Calculated properties

formula	system	theory	remark	result
InGaZnO$_4$ in the amorphous phase	O atom (bonded to 1 Ga and 3 Zn; 1.80 Å from the defect) at interstitial H (charge -1; as a hydroxyl; nearest metals Zn at 2.3 Å, Ga at 2.4 Å, Zn at 2.6 Å, Ga at 2.7 Å and Zn at 2.7 Å)	r²SCAN	not checked against measurements; a learned potential made the glass; the structure isn't a minimum in HSE06; it may ionize in a larger cell; metals trap two of the electrons, and in HSE06 such forms are almost never as stable as charge +1; includes a lasting rearrangement of the glass; without the cell's charged background, about 0.2 eV higher per unit of positive charge; with the core hole its sign may differ	initial-state oxygen 1s core-electron binding energy minus its mean value in the film without defects 0.33 eV; initial-state contribution to the O 1s binding energy shift, referenced to the same atom with no defect present 0.16 eV
amorphous In-Ga-Zn oxide (In:Ga:Zn = 4:1:1)	O atom (bonded to 3 In and 1 Ga; 3.62 Å from the defect) at interstitial H (charge +1; as a hydroxyl; nearest metals In at 2.5 Å, In at 2.6 Å, In at 2.8 Å, Ga at 3.1 Å and In at 3.1 Å)	r²SCAN	not checked against measurements; a learned potential made the glass; without the cell's charged background, about 0.2 eV higher per unit of positive charge; with the core hole its sign may differ	initial-state oxygen 1s core-electron binding energy minus its mean value in the film without defects -0.07 eV; initial-state contribution to the O 1s binding energy shift, referenced to the same atom with no defect present 0.05 eV
amorphous mixed oxide of indium, gallium and zinc in the atomic proportions 1:1:2	O atom (neighbours Ga at 1.88 Å (which has 4 O), Zn at 1.96 Å (3 O), Zn at 2.06 Å (4 O), Zn at 2.17 Å (4 O); 2.98 Å from the defect) at an O vacancy holding one H (charge -1; as H on metal; the missing O was bonded to 1 In, 1 Ga and 2 Zn; nearest metals Zn at 2.0 Å, Ga at 2.0 Å, In at 2.1 Å, Zn at 2.3 Å and Zn at 3.4 Å)	r²SCAN	not checked against measurements; a learned potential made the glass; it may ionize in a larger cell; metals trap two of the electrons, and in HSE06 such forms are almost never as stable as charge +1; without the cell's charged background, about 0.2 eV higher per unit of positive charge; with the core hole its sign may differ	initial-state oxygen 1s core-electron binding energy minus its mean value in the film without defects 0.75 eV; initial-state contribution to the O 1s binding energy shift, referenced to the same atom with no defect present 0.57 eV
amorphous mixed oxide of indium, gallium and zinc in the atomic proportions 2:1:1	O atom (bonded to 3 In and 1 Ga; to 2 In and 1 Ga without the defect; 2.69 Å from the defect) at an O vacancy holding two H (charge 0; as two H on metals; the missing O was bonded to 4 In; nearest metals In at 1.9 Å, In at 2.4 Å, In at 2.6 Å, In at 3.5 Å and In at 3.6 Å)	r²SCAN	not checked against measurements; a learned potential made the glass; includes a lasting rearrangement of the glass; with the core hole its sign may differ	initial-state oxygen 1s core-electron binding energy minus its mean value in the film without defects 0.59 eV; initial-state contribution to the O 1s binding energy shift, referenced to the same atom with no defect present 0.88 eV
amorphous In-Ga-Zn oxide (In:Ga:Zn = 3:1:2)	O atom (bonded to 2 In, 1 Ga and 1 Zn; to 1 In, 1 Ga and 1 Zn without the defect; 2.64 Å from the defect) at interstitial H (charge -1; as H on metal; nearest metals Ga at 1.6 Å, In at 2.2 Å, Zn at 3.2 Å, Zn at 3.3 Å and Zn at 3.3 Å)	r²SCAN	not checked against measurements; a learned potential made the glass; usually not the lowest form at this charge; without the cell's charged background, about 0.2 eV higher per unit of positive charge; with the core hole its sign may differ	initial-state oxygen 1s core-electron binding energy minus its mean value in the film without defects 0.16 eV; initial-state contribution to the O 1s binding energy shift, referenced to the same atom with no defect present 0.14 eV
amorphous mixed oxide of indium, gallium and zinc in the atomic proportions 2:2:1	O atom (bonded to 1 In and 2 Ga; 3.27 Å from the defect) at interstitial H (charge -1; as H on metal; nearest metals Ga at 1.6 Å, In at 1.9 Å, Ga at 2.7 Å, Zn at 3.1 Å and Ga at 3.2 Å)	r²SCAN	not checked against measurements; a learned potential made the glass; usually not the lowest form at this charge; without the cell's charged background, about 0.2 eV higher per unit of positive charge; with the core hole its sign may differ	initial-state oxygen 1s core-electron binding energy minus its mean value in the film without defects -0.45 eV; initial-state contribution to the O 1s binding energy shift, referenced to the same atom with no defect present -0.08 eV
amorphous mixed oxide of indium, gallium and zinc in the atomic proportions 3:1:1	O atom (bonded to 3 In and 1 Zn; 3.68 Å from the defect) at an O vacancy holding one H (charge +1; as H on metal; the missing O was bonded to 1 In and 3 Zn; nearest metals Zn at 2.0 Å, Zn at 2.1 Å, Zn at 2.4 Å, In at 2.5 Å and In at 3.0 Å)	r²SCAN	not checked against measurements; a learned potential made the glass; without the cell's charged background, about 0.2 eV higher per unit of positive charge; with the core hole its sign may differ	initial-state oxygen 1s core-electron binding energy minus its mean value in the film without defects 0.03 eV; initial-state contribution to the O 1s binding energy shift, referenced to the same atom with no defect present 0.10 eV
amorphous In2O3	O atom (bonded to 3 In; 2.54 Å from the defect) at an O vacancy holding two H (charge +2; as one H on metal and a hydroxyl; the missing O was bonded to 4 In; nearest metals In at 2.1 Å, In at 2.5 Å, In at 2.8 Å, In at 2.9 Å and In at 3.5 Å)	r²SCAN	not checked against measurements; a learned potential made the glass; without the cell's charged background, about 0.2 eV higher per unit of positive charge; with the core hole its sign may differ	initial-state oxygen 1s core-electron binding energy minus its mean value in the film without defects -0.02 eV; initial-state contribution to the O 1s binding energy shift, referenced to the same atom with no defect present 0.14 eV
amorphous mixed oxide of indium, gallium and zinc in the atomic proportions 1:3:2	O atom (bonded to 2 Ga and 1 Zn; 2.34 Å from the defect) at an O vacancy (charge +2; the missing O was bonded to 3 Ga; nearest metals Ga at 2.3 Å, Ga at 2.6 Å, Ga at 2.8 Å, Ga at 2.8 Å and Zn at 2.9 Å)	r²SCAN	not checked against measurements; a learned potential made the glass; without the cell's charged background, about 0.2 eV higher per unit of positive charge; with the core hole its sign may differ	initial-state oxygen 1s core-electron binding energy minus its mean value in the film without defects -0.05 eV; initial-state contribution to the O 1s binding energy shift, referenced to the same atom with no defect present 0.17 eV
amorphous mixed oxide of indium, gallium and zinc in the atomic proportions 10:1:1	O atom (neighbours Ga at 1.93 Å (which has 5 O), In at 2.09 Å (5 O), In at 2.13 Å (4 O), In at 2.50 Å (7 O)), defect-free, quenched sample 3	r²SCAN	not checked against measurements; a learned potential made the glass	initial-state oxygen 1s core-electron binding energy minus its mean value in the film without defects 0.10 eV
amorphous mixed oxide of indium, gallium and zinc in the atomic proportions 5:1:6	O atom (bonded to 2 In and 1 Ga; 2.72 Å from the defect) at interstitial H (charge -1; as H on metal; nearest metals Zn at 1.9 Å, In at 2.0 Å, In at 2.2 Å, Zn at 3.2 Å and Ga at 3.3 Å)	r²SCAN	not checked against measurements; a learned potential made the glass; usually not the lowest form at this charge; without the cell's charged background, about 0.2 eV higher per unit of positive charge; with the core hole its sign may differ	initial-state oxygen 1s core-electron binding energy minus its mean value in the film without defects 0.10 eV; initial-state contribution to the O 1s binding energy shift, referenced to the same atom with no defect present -0.16 eV
amorphous oxide of Ga and Zn in the atomic ratio 1:1	O atom (bonded to 3 Ga; 3.51 Å from the defect) at interstitial H (charge -1; as a hydroxyl; nearest metals Ga at 2.4 Å, Zn at 2.4 Å, Ga at 2.7 Å, Ga at 2.8 Å and Ga at 2.8 Å)	r²SCAN	not checked against measurements; a learned potential made the glass; metals trap two of the electrons, and in HSE06 such forms are almost never as stable as charge +1; includes a lasting rearrangement of the glass; without the cell's charged background, about 0.2 eV higher per unit of positive charge; with the core hole its sign may differ	initial-state oxygen 1s core-electron binding energy minus its mean value in the film without defects 0.04 eV; initial-state contribution to the O 1s binding energy shift, referenced to the same atom with no defect present 0.11 eV
amorphous In-Zn oxide (In:Zn = 1:3)	O atom (bonded to 1 In and 2 Zn; 1.51 Å from the defect) at interstitial H (charge +1; as a hydroxyl; nearest metals Zn at 2.3 Å, Zn at 2.3 Å, Zn at 2.5 Å, Zn at 2.5 Å and In at 2.6 Å)	r²SCAN	not checked against measurements; a learned potential made the glass; without the cell's charged background, about 0.2 eV higher per unit of positive charge; with the core hole its sign may differ	initial-state oxygen 1s core-electron binding energy minus its mean value in the film without defects -0.15 eV; initial-state contribution to the O 1s binding energy shift, referenced to the same atom with no defect present 0.38 eV